DFT results

At the PBEsol on HSE06 geometries level, F_O–Va_O in m-HfO2 (charge -2, spin 1/2, on the O site with 4 Hf at a mean 2.20 Å and the O site with 3 Hf at a mean 2.08 Å, about C1 symmetry, nucleus: Hf with 7 O at 2.06 to 2.23 Å, 3.95 Å from the atom with the most spin) (remark: hardly checked against measurements for such a metal; the orbital term is left out, and may be large; the isotropic part lacks core polarization) shows a ¹⁷⁷Hf Fermi contact hyperfine interaction of 21.3 MHz and a ¹⁷⁷Hf dipolar HFC A_dip (A∥ = A_iso + 2A_dip) of -0.90 MHz.